Calculations on an ordered Cd$_{0.6}$Hg$_{0.4}$Se$_{0.4}$Te$_{0.6}$(010) slab (Cm) (6.7 Å film) with HSE yield a calculated band gap of 1.8 eV.
Calculations on the (100) surface of Au3SnSb2 (I4/mmm) (4.0 Å film) with r2SCAN+SOC yield a density of states within about 0.2 eV of the Fermi level of 0.421 states/eV per atom.
With r2SCAN+D3(BJ)-ATM, we obtain for the neutral point defect $\mathrm{Mg_{Zn}}$ (site 1 of 3) in ordered Mg$_{0.25}$Zn$_{0.75}$S$_{0.5}$Te$_{0.5}$ (Pm) (32-atom cell, from the pure elements) a formation energy of -1.0 eV.
Calculations on Na2Li2SrP2 (R-3m) with r²SCAN yield a lattice constant a of 4.449 Å and a lattice constant c of 25.55 Å.
Calculations on the (100) surface of VNi5 (Cmmm) (7.0 Å film) with r²SCAN yield a density of states within about 0.2 eV of the Fermi level of 1.111 states/eV per atom.
With HSE, we obtain for the neutral point defect $\mathrm{Ta_{Zn}}$ in TaIrRhZn (I$\bar{4}$m2) (32-atom cell, from the pure elements) (remark: doubtful: it includes the strain energy of another functional's geometry) a formation energy of 1.0 eV.
With GGA-PBEsol, we obtain for the point defect $\mathrm{Pd_{Sn}}$ in fluorite-type PtSn$_{2}$ (1 in 16) a density of states within about 0.4 eV of the Fermi level of 0.375 states/eV per atom.
With rSCAN, we obtain for the point defect $\mathrm{Ag_{Au}}$ in AuNiSb (F$\bar{4}$3m) (1 in 8) a density of states within about 0.4 eV of the Fermi level of 0.532 states/eV per atom.
Calculations on TaW$_{3}$Se$_{6}$Te$_{2}$ (P$\bar{6}$m2) with r2SCAN+SOC yield a density of states within about 0.4 eV of the Fermi level of 0.204 states/eV per atom.
Calculations on a GdSeO$_{3}$Cl(010) slab (Pnma) (7.0 Å film) with HSE (remark: doubtful: it includes the strain energy of another functional's geometry) yield a surface energy of 0.3 J/m².
Calculations on a (100)-cut slab of FeSb$_{2}$O$_{6}$ (about 9 Å thick, with S for the outermost O) with LDA yield a largest spin moment on one atom of 3.755 μB.
Calculations on an ordered Cs$_{0.5}$K$_{0.5}$CdSb(11$\bar{2}$0) slab (P$\bar{3}$m1) (4.8 Å film) with r²SCAN yield an electron affinity of 1.9 eV.
With GGA-PBEsol, we obtain for the point defect $\mathrm{Zr_{La}}$ in CaLa$_{2}$CoO$_{6}$ (R$\bar{3}$) (1 in 8) a density of states within about 0.4 eV of the Fermi level of 0.414 states/eV per atom, a spin polarisation near the Fermi level of -73.56 %, a net spin moment of the cell of 3 μB and a largest spin moment on one atom of 0.625 μB.
With HSE, we obtain for a RbCaCO$_{3}$F(11$\bar{2}$0) slab (P$\bar{6}$m2) (5.1 Å film) a mean distance to the nearest neighbour of 1.798 Å, a distance between the film's outermost nuclei of 4.391 Å and a shortest distance between two atoms of 1.254 Å.
With r²SCAN, we obtain for a Pt$_{5}$Cu(100) slab (C2/m) (17.4 Å film) a surface energy of 1.9 J/m².
With r2SCAN+D3(BJ), we obtain for MgV2O2F8 (C2/m) a formation energy of -3.1 eV per atom.